Simulation summary

Crystal, Space group, System, Functional, Oxygen-17 hyperfine interaction tensor eigenvalue closest to zero [MHz], Principal component of A(¹⁷O) with the second-largest magnitude [MHz], ¹⁷O HFC principal value Aii (greatest in magnitude) [MHz], Core spin-polarisation contribution to A_iso(¹⁷O) [MHz]
rutile GeO2, P42/mnm, "Mn on Ge's site, charge -1, spin 2, about D2h symmetry, nucleus: O with 3 Ge at 1.84 to 1.90 Å, 4.4 Å from the atom with the most spin, mean of 2 alike", HSE06, -2.58, -2.61, -3.29, 0.05
monoclinic HfO2, "P21/c, No. 14", "Sn-on-Hf substitution adjacent to the N interstitial, charge 0, spin 1/2, about C1 symmetry, nucleus: O with 4 Hf at 2.13 to 2.28 Å, 3.59 Å from the atom with the most spin", HSE06, -2.90, -2.96, -7.25, 0.92